DFT results

compound, symmetry, functional, mean distance from Hf to its 5 nearest neighbours [Å]
C₃Hf₅O₂Zr, "P1, #1", r2SCAN, 2.283